- CuAl4InO8 [R3m]: HSEsol calculated smallest direct gap 2.229 eV, shear modulus (Hill average) 93.53 GPa, Young's modulus (Hill average) 242.6 GPa, elastic constant C11 317.9 GPa, elastic constant C12 126.6 GPa, elastic constant C13 124.8 GPa
- LiGaSSe [I212121], -3% biaxial strain in the (010) plane: DFT (PBEsol) calculated smallest direct gap 2.557 eV
- wurtzite AlP [P63mc], at 6 GPa: r2SCAN0 calculated smallest direct gap 4.465 eV; vs measured: AlP (F-43m) at ambient pressure: smallest direct gap 3.6 eV (298 K, at zone centre)
- 8H-SiC [P63mc], +1% biaxial strain in the (0001) plane, other dimensions held: GFN1-xTB (tight binding) calculated smallest direct gap 2.843 eV; vs measured: unstrained SiC (3C, F-43m): smallest direct gap 5.8 eV (X5v-X1c critical point transition, assigned with band calculation, reflectivity)